Computed values

Task: estimate the SCAN+rVV10 result for GdNiGe in P63/mmc (remark: doubtful: it includes the strain energy of another functional's geometry).
Answer: heat of formation -0.75 eV/atom

Task: estimate the PET-OMAD-S (machine-learned potential) result for Pb4Cd2Se3S3 in Pmmn ((2+2) SL).
Answer: heat of formation -0.51 eV/atom